Calculated properties

CrMnSb2O8 (Cmmm), neutral Mn-on-Sb antisite, 24-atom cell / TM (remark: not the ground state) / total spin magnetic moment of the cell: 16 μB / maximum local spin moment: 3.308 μB
Mg2Pd9Au (P4/mmm), Ni_Au, 1 in 4 / r²SCAN+rVV10 (remark: doubtful) / total spin magnetic moment of the cell: 2.497 μB
KAgCl3 (C2/c), Sr_K, 1 in 6 / r²SCAN+rVV10 (remark: doubtful) / total spin magnetic moment of the cell: 0.135 μB / maximum local spin moment: 0.121 μB
HfAuAl (F-43m), Al_Au[0], 48-atom cell / AM05 (remark: doubtful: the moment doesn't fit the electron count, so bands are partly filled on this k-mesh) / total spin magnetic moment of the cell: 0.530 μB / maximum local spin moment: 0.030 μB
CuCoNiO4 (Imma), Va_Cu[0], 28-atom cell / SCAN+rVV10 / total spin magnetic moment of the cell: 1 μB / maximum local spin moment: 0.740 μB
Y2ScGaN4 (C2/m), neutral Y vacancy, 32-atom cell / DFT-PBEsol (remark: doubtful) / total spin magnetic moment of the cell: 0.418 μB / maximum local spin moment: 0.157 μB
O$_{12}$Sc$_{6}$W (R$\bar{3}$), Sc-site Na, 16.7% Na / DFT-r2SCAN / total spin magnetic moment of the cell: 2 μB / maximum local spin moment: 0.602 μB
Rb2ZnGe (Cmcm), Va_Ge[0], 32-atom cell / WC (remark: doubtful) / total spin magnetic moment of the cell: 0.000 μB
Cs2TeOF4 (Cmcm), Bi substituting for Te, 1 in 4 / DFT-PBEsol / total spin magnetic moment of the cell: 1 μB / maximum local spin moment: 0.844 μB
Ba2YAuO6 (Fm-3m), N substituting for O, 1 in 24 / DFT-PBEsol / total spin magnetic moment of the cell: 1 μB / maximum local spin moment: 0.602 μB
hcp Fe, Ti_Fe, 1 in 36 / DFT-r2SCAN (remark: doubtful: the cells may be in different spin or electronic states, so their differences needn't come from the stated change) / total spin magnetic moment of the cell: 87.77 μB
B4P3Sb (Amm2), Sb_i[0], 64-atom cell / r²SCAN+rVV10 (remark: doubtful: the moment doesn't fit the electron count, so bands are partly filled on this k-mesh) / total spin magnetic moment of the cell: 0.750 μB / maximum local spin moment: 0.124 μB
ZnP2O4H4 (Pmma), Cl substituting for O (2-fold site), 1 in 16 / rVV10 / total spin magnetic moment of the cell: 1 μB / maximum local spin moment: 0.127 μB
Sc3GaAl2N6 (P3m1), C_N (site 6 of 6), 1 in 18 / r²SCAN+rVV10 / total spin magnetic moment of the cell: 1 μB / maximum local spin moment: 0.509 μB
Cs2PdH2 (Pnnm), Va_H[0], 30-atom cell / BLYP / total spin magnetic moment of the cell: 1 μB / maximum local spin moment: 0.467 μB
Pb2MoO5 (C2/m), F substituting for O (site 3 of 4), 1 in 20 / DFT (LDA) / total spin magnetic moment of the cell: 1 μB
LiSnBr3 (P-1), S substituting for Br (next to 1 Li), 1 in 18 / DFT (LDA) / total spin magnetic moment of the cell: 1 μB / maximum local spin moment: 0.287 μB
corundum-type In2S3, Sb_S, 1 in 24 / PBEsol+D3 / total spin magnetic moment of the cell: 1.003 μB / maximum local spin moment: 0.198 μB
CaCu3Sn4O12 (Im-3), Se_O, 1 in 24 / r²SCAN-L / total spin magnetic moment of the cell: 6 μB / maximum local spin moment: 0.622 μB
BaPbZr2O6 (Cm), N substituting for O (site 2 of 4), 1 in 24 / DFT-r2SCAN / total spin magnetic moment of the cell: 1 μB / maximum local spin moment: 0.700 μB
MgCd2Se3 (Cm), As_Se (site 2 of 6), 1 in 12 / DFT-PBEsol (remark: doubtful: it relaxed to a cell whose proportions differ from the given one's by over 8%) / total spin magnetic moment of the cell: 0.556 μB / maximum local spin moment: 0.173 μB
wurtzite MgTe, Ru_Mg, 1 in 18 / DFT-r2SCAN / total spin magnetic moment of the cell: 2 μB / maximum local spin moment: 1.435 μB
MnGa2S2Se2 (C2), Si_Ga (site 1 of 2), 1 in 10 / DFT-PBEsol / total spin magnetic moment of the cell: 24 μB / maximum local spin moment: 4.014 μB
Cs2UO2Cl4 (C2/m), N_O, 25% N / DFT-PBEsol / total spin magnetic moment of the cell: 1 μB